formula	symmetry	case	functional	remark	result
α-cristobalite SiO2(101) with 4.9 single silanols per nm²	-	band of the rock of CH3 bonded to N (mixed with the antisymmetric N-C stretch of CH3 bonded to N; the 4th highest in wavenumber of 4 such; one mode per cell) at the reacting site after the step O-H* + SiMe2(NMe2)2 → O-SiMe2(NMe2)* + HNMe2, 1.6 nm² cell	GGA-PBEsol	not checked against measurements; the product may have lower forms	IR band intensity per simulation cell (electric field along the surface normal) 1.3 km/mol
BAs (F-43m) with Si on 6.25% of the As sites (2.3×10²¹ cm⁻³)	-	periodic array of neutral dopants, at the undoped r2SCAN lattice, no spin-orbit coupling	TASK on r2SCAN geometries	not checked against measurements	number of valence-band holes per acceptor 1
bixbyite In2O3	Ia-3	interstitial Si, charge +4, no free-carrier scattering, 1e20 defects/cm³	PBEsol (partly with r2SCAN force constants) + T-matrix and Boltzmann transport	the same calculation in r2SCAN missed its lab check on dopants that give free carriers; the defect's scattering is probably a little low	average phonon-defect scattering rate at 0.5 THz due to force-constant changes only 0.40 ns⁻¹; average phonon-defect scattering rate at 1 THz due to force-constant changes only 8.5 ns⁻¹; average phonon-defect scattering rate at 1.5 THz due to force-constant changes only 63 ns⁻¹; average phonon-defect scattering rate at 2 THz due to force-constant changes only 120 ns⁻¹; average phonon-defect scattering rate at 3 THz due to force-constant changes only 170 ns⁻¹; average phonon-defect scattering rate at 4 THz due to force-constant changes only 150 ns⁻¹
gaseous Sn(OAc)	-	name: (acetato)tin	binary-encounter-Bethe (BEB) theory on G0W0 levels//ωB97X-D3(BJ)	not checked against measurements	electron collisional ionisation rate coefficient in a Maxwellian plasma with kT_e = 2 eV 1.1e-15 m³/s; electron collisional ionisation rate coefficient in a Maxwellian plasma with kT_e = 3 eV 5.3e-15 m³/s; electron collisional ionisation rate coefficient in a Maxwellian plasma with kT_e = 5 eV 2.4e-14 m³/s; electron collisional ionisation rate coefficient in a Maxwellian plasma with kT_e = 10 eV 9.8e-14 m³/s
a-ZnSnO3	-	one H2 molecule, single-cell bottleneck, center-to-nearest-atom distance 1.38 Å in the pristine glass, closest approach 1.87 Å between H and Zn	r2SCAN+rVV10	not checked against measurements; a learned potential made the glass; bonds of the glass change; for the intact gas, which may also react with the glass; the gas reacts beyond the saddle; the energy may include a settling of the glass	E_TS − E_gas for permeation (TS: highest point of the easiest path through the glass, gas: free-gas reference state) 1.61 eV; bottleneck energy of the easiest diffusion path through the glass, relative to the most stable site 1.35 eV; zero-point energy correction to the permeation barrier 0.16 eV
SiH3 adsorbed on Si-terminated tetragonal MoSi2(112) precovered with 6.5 Br per nm²	-	1.24 nm² cell	optB88-vdW//rev-vdW-DF2	the same calculation in rev-vdW-DF2 missed its lab check on clean surfaces; the surface itself rearranges; the layer rearranges into a higher form than its reference, and a lower one may exist; the layer has a lower arrangement that the search missed	formation energy relative to SiH4(g) and H2(g) -0.10 eV; change in adsorbate binding energy from the clean surface (positive = weakened, negative = strengthened) 0.71 eV
silyl-transfer reaction InF3 + SiH2Cl2 → In(SiHCl2)F2 + HF in the gas phase	-	-	PBE0-D3(BJ)//ωB97X-D3(BJ)	not checked against measurements	enthalpy change from reactants to products at 298 K -16.5 kJ/mol
amorphous Al2O3 on amorphous InGaZn4O7	-	Zn atom (bonded to 3 O at 1.91 to 1.97 Å and 1 F at 2.07 Å; bonded to the added F; 1.5 Å into the amorphous InGaZn4O7 from the interface) at an O vacancy with added F (charge +1; 0.3 Å into the amorphous Al2O3 from the interface) in a stack	r2SCAN ΔSCF on HSE06 geometries	atoms' shifts narrowly missed their lab check; one small model of the interface	zinc 2p binding energy minus its average over the interior of the amorphous InGaZn4O7 lacking the defect 0.75 eV
nucleophilic cleavage of the Si–Br bond in Si(SiH3)3–Br (a cluster model for Si following a halogen etch) by the F⁻ anion in aqueous media	-	1 extra explicit H2O, etchant concentration 1 mol/L, stepwise via adduct	PBE0-D3(BJ)/SMD//B3LYP-D4	this method missed its lab check; with so few waters the separated reactants lie too high, so the etchant seems too reactive	G_rel of the reactant complex (RC) at 25 °C, with the infinitely separated reactants set to zero 28.8 kJ/mol; free energy of the adduct intermediate relative to the isolated reactants at 25 °C -65.5 kJ/mol; ΔG of the product complex vs. separated reactants (25 °C) -71.0 kJ/mol
w-AlN	-	Al-site Na, M_tot = 1 μ_B at q = -1, M_tot = 0 μ_B at q = -2	HISS	such values missed their lab check	emission bandwidth at 0 K for electron capture by a center of charge -1 0.62 eV; photoluminescence linewidth at 0 K for recombination of a valence-band hole with the defect in charge state -2 0.58 eV
hydroxylated monoclinic ZrO2(-111), with 4.5 bridging OH per nm²	-	C atom (bonded to H, 2 C and Mg; one of 5 alike) of intact adsorbed MgCp2, coverage 0.75 per nm²	HSE06 ΔSCF on r2SCAN+rVV10 geometries	not checked against measurements; partly dissociated, with a bond stretched by over 18%; a bond of the surface opens	C 1s binding energy shift relative to C bonded to H, 2 C and Mg in gas-phase MgCp2 -1.86 eV
IrO2	P42/mnm, no. 136	Ca diffusion by exchange with a vacancy, on the Ir sublattice, in a pair with one Ir vacancy	r²SCAN	not checked against measurements; a structure wasn't relaxed in its final electronic state; activation energies built on it missed their lab check	3D migration barrier 4.83 eV; peak energy of the highest impurity–vacancy exchange step, measured from the most strongly bound impurity–vacancy pair 1.99 eV